Calculated properties

bare Cu(111) surface, tricarbonyl(trimethylenemethane)ruthenium adsorbed on a full inhibitor layer of HCOOH (bound by HCOOH → CHO2* + ½ H2; 6.7 per nm²), less one molecule per cell,, simulation cell cross-section 1.48 nm²; r2SCAN+rVV10; shortest adsorbate–surface H–Cu distance (H of the adsorbate, Cu of the surface): 2.80 Å; Ru height of the precursor above the pristine layer's top heavy atom: 2.8 Å; sum of the Bader net atomic charges over the adsorbed molecule: 0.00 e
clean TiN(100), reaction [C4H9S]* + NiCp2 → C5H5* + [C4H9S]Ni(C5H5) (NiCp2 = bis(cyclopentadienyl)nickel) at a full inhibitor layer of butanethiol (bound by BuSH → C4H9S* + ½ H2; 5.6 per nm²), less one molecule per cell,, A = 1.78 nm², P = 10 Pa; transition-state theory on optB88-vdW//r2SCAN+rVV10 (remark: not checked against measurements; from a constrained structure, not a true saddle; the reference layer relaxed to a lower form; with estimated vibrations); Arrhenius activation energy for reaction from the adsorbed state (250 °C): 4.22 eV; log10(k/s⁻¹) from the adsorbed state at 250 °C: -27.7; base-10 logarithm of the reactive sticking coefficient, 250 °C: -39.2
a-Ta2O5 (4.7 OH/nm²), dicarbonyl(methylcyclopentadienyl)(nitrosyl)molybdenum adsorbed, A = 1.27 nm², P = 10 Pa; transition-state theory on optB88-vdW//r2SCAN+rVV10 (remark: not checked against measurements; one patch of a glass that a learned potential made; the slab has a lower form); log10 of the equilibrium fractional coverage by the intact molecule at 250 °C, ignoring reactions: -2.0
a-HfO2 (6.7 OH/nm²), reaction FC6H4NH2* → FC6H4NH2 at a full inhibitor layer of FC6H4NH2 (bound by FC6H4NH2 + OH* → C6H5NF* + H2O; 3.3 per nm²), simulation cell cross-section 1.19 nm²; transition-state theory on optB88-vdW//r2SCAN+rVV10 (remark: r2SCAN+rVV10 missed its lab check on layers' densities and losses; one patch of a glass that a learned potential made); −kB d ln k_des/d(1/T) of the gaseous product at 250 °C: 1.27 eV; log10(k_des/s⁻¹) of the gaseous product at 250 °C: 5.8
Si0.5Ge0.5(100)-(2×1), with one H on each dimer atom, reaction Ge-H* + MoOCl4 → Ge-MoOCl3* + HCl, 1.22 nm² cell, gas at 10 Pa; transition-state theory on r2SCAN+rVV10 (remark: this method missed its lab check on sticking probabilities; an electron probably moves on adsorption; one random arrangement of the alloy; with estimated vibrations); Arrhenius activation energy for reaction from the adsorbed state (250 °C): 0.89 eV; log10 of the prefactor of the reaction from the adsorbed state in s⁻¹ at 250 °C: 13.1; log10(k/s⁻¹) from the adsorbed state at 250 °C: 4.5
bare W(110) surface, reaction HfCl4 → HfCl3* + Cl* at a full inhibitor layer of 1-octanethiol (bound by OctSH → C8H17S* + ½ H2; 6.1 per nm²), less one molecule per cell,, simulation cell cross-section 1.48 nm²; optB88-vdW//r2SCAN+rVV10 (remark: not checked against measurements; the inhibitors move aside, over an unknown barrier; the top may be a constrained point on the way into the layer); energy of the transition state with respect to the separated reactants: 0.63 eV; ΔETS = ETS(with inhibitor) − ETS(without inhibitor), best site on each surface: 3.08 eV
bare Ru(0001), tris(acetylacetonato)ruthenium adsorbed on a full inhibitor layer of acetic acid (bound by AcOH → C2H3O2* + ½ H2; 7.6 per nm²), less one molecule per cell,, 1.57 nm² cell; rev-vdW-DF2//r2SCAN+rVV10 (remark: not checked against measurements); adsorption energy of the intact molecule, negative when bound: -0.94 eV
amorphous MoO3 with 4.1 OH per nm² (a model of molybdenum's native oxide), reaction [C4H10O3P]* + Ru(tmm)(CO)3 → [C4H10O3P]Ru(tmm)(CO)2* + CO (Ru(tmm)(CO)3 = tricarbonyl(trimethylenemethane)ruthenium) at a full inhibitor layer of butylphosphonic acid (bound by BuPO3H2 + OH* → PC4H10O3* + H2O; 3.4 per nm²), less one molecule per cell,, 1.46 nm² cell, gas at 10 Pa; transition-state theory on HSE06-D3(BJ)//r2SCAN+rVV10 (remark: not checked against measurements; a structure isn't fully relaxed; from a constrained structure, not a true saddle; its electronic state is in doubt; may be too low, as electrons probably enter the slab's coarsely sampled conduction band; one patch of a glass that a learned potential made; the reference layer relaxed to a lower form; with estimated vibrations); Arrhenius activation energy for reaction from the adsorbed state (250 °C): 2.00 eV; log10(k/s⁻¹) from the adsorbed state at 250 °C: -6.1; log10 of the back-reaction rate constant in s⁻¹ at 250 °C: 4.3; base-10 logarithm of the reactive sticking coefficient, 250 °C: -19.0